Computed values

We ran r2SCAN meta-GGA on V3Ru2Pt3 in Immm and found that its net spin moment is 0.0 μB/atom.
We ran r2SCAN+rVV10 on Tl2Sc2NpS6 in C2/m, no. 12 and found that its net spin moment is 0.0 μB/atom.
We ran r2SCAN+U on Sr3AcV2O8 in C2 and found that its net spin moment is 0.0 μB/atom.
When Na2CaNpF8 in I-4m2, no. 119 is calculated with r2SCAN meta-GGA, the net spin moment is 0.2 μB/atom.
When V2IrPt8 in C2/m, no. 12 is calculated with r2SCAN meta-GGA, the net spin moment is 0.2 μB/atom.
When Ba2CaCuSb2F14 in C2/c, no. 15 is calculated with r2SCAN+U, the net spin moment is 0.1 μB/atom.
When La4Co2In5 in P2/m is calculated with r2SCAN meta-GGA, the net spin moment is 0.1 μB/atom.
When Sc3Zn3Ga in Imm2, no. 44 is calculated with r2SCAN meta-GGA, the net spin moment is 0.0 μB/atom.
When CuCrTiS4 in P2, no. 3 is calculated with r2SCAN meta-GGA, the net spin moment is 0.0 μB/atom.
When Ta5Mn4Fe in P4/mmm, no. 123 is calculated with r2SCAN meta-GGA, the net spin moment is 0.1 μB/atom.
When Tl3RhF7 in P1, no. 1 is calculated with r2SCAN+rVV10, the net spin moment is 0.0 μB/atom.
When SrNiF5 in C2/c, no. 15 is calculated with r2SCAN+U, the net spin moment is 0.0 μB/atom.
When Y2Cr4Ga3C3 in C2/c, no. 15 is calculated with r2SCAN meta-GGA, the net spin moment is 0.0 μB/atom.
When NbFe2Pd in P4/mmm, no. 123 is calculated with r2SCAN meta-GGA, the net spin moment is 0.7 μB/atom.
We ran r2SCAN meta-GGA on ScMnC2 in P6_3/mmc, no. 194 and found that its net spin moment is 0.0 μB/atom.
We ran r2SCAN meta-GGA on TiFePd2 in P4/mmm and found that its net spin moment is 0.5 μB/atom.
We ran r2SCAN+U on LiGaNpCl6 in P4_2nm, no. 102 and found that its net spin moment is 0.3 μB/atom.
When MgNiO2 in P4/mmm, no. 123 is calculated with r2SCAN+U, the net spin moment is 0.0 μB/atom.
We ran r2SCAN+rVV10 on Np2AuSb4 in P-4m2, no. 115 and found that its net spin moment is 0.0 μB/atom.
When Rb3Ca2NpO6 in C2/m, no. 12 is calculated with r2SCAN meta-GGA, the net spin moment is 0.2 μB/atom.
When Ra4US6 in R-3c, no. 167 is calculated with r2SCAN+rVV10, the net spin moment is 0.2 μB/atom.
When LiAcPu2N4 in Cmcm, no. 63 is calculated with r2SCAN meta-GGA, the net spin moment is 1.0 μB/atom.
When KV2(PO4)3 in Cc is calculated with r2SCAN+U, the net spin moment is 0.1 μB/atom.
When WFe5 in P4/mmm is calculated with r2SCAN meta-GGA, the net spin moment is 1.9 μB/atom.
We ran r2SCAN+U on CrTiF6 in P-1, no. 2 and found that its net spin moment is 0.0 μB/atom.
We ran r2SCAN+U on WSi2O6 in C2/c, no. 15 and found that its net spin moment is 0.2 μB/atom.
We ran r2SCAN+U on Gd2MgCrO6 in P-1, no. 2 and found that its net spin moment is 0.0 μB/atom.
When HfV4Mo in F-43m, no. 216 is calculated with r2SCAN meta-GGA, the net spin moment is 0.1 μB/atom.
When Zr2FePtBi2 in I-42d, no. 122 is calculated with r2SCAN meta-GGA, the net spin moment is 0.0 μB/atom.
We ran r2SCAN meta-GGA on Mn3Ni4Al in I4/mmm, no. 139 and found that its net spin moment is 1.8 μB/atom.
When Al2TiI6Br2 in C2/m, no. 12 is calculated with r2SCAN+U+rVV10, the net spin moment is 0.0 μB/atom.
We ran r2SCAN+U on SrPu(BO3)2 in R-3 and found that its net spin moment is 0.4 μB/atom.